When tetragonal Ta<sub>2</sub>La<sub>3</sub>N<sub>6</sub> (space group I4/mmm) is calculated with r2SCAN, the La phonon band center is 122 cm^-1, the Ta phonon band center is 174 cm^-1 and the N phonon band center is 436 cm^-1.
When tetragonal Dy<sub>2</sub>O<sub>2</sub>Te (space group I4/mmm) is calculated with HSE06, the thermoelectric power of the undoped crystal at 900 K with density-of-states scattering is 401 uV/K.
When p-type carriers in triclinic Cs<sub>2</sub>Mg(H<sub>2</sub>P<sub>2</sub>O<sub>7</sub>)<sub>2</sub>·2H<sub>2</sub>O (space group P-1) is calculated with r2SCAN+SOC (remark: The holes are so heavy that they may hop rather than move in bands, which the calculation assumes), the S (900 K, doping 1e+18 cm⁻³) is 838 uV/K, the S (900 K, doping 1e+19 cm⁻³) is 639 uV/K, the S (900 K, doping 1e+20 cm⁻³) is 441 uV/K and the S (900 K, doping 1e+21 cm⁻³) is 242 uV/K.
We ran r2SCAN+rVV10 and r2SCAN on monoclinic C<sub>8</sub>H<sub>16</sub>Au<sub>2</sub>N<sub>8</sub>Zn (space group C2/m) and found that its strongest IR peak position is 985 cm^-1, its intensity of the strongest infrared line is 849 km/mol, its ΣI_IR is 4990 km/mol and its highest polar longitudinal optical phonon frequency is 3515 cm^-1.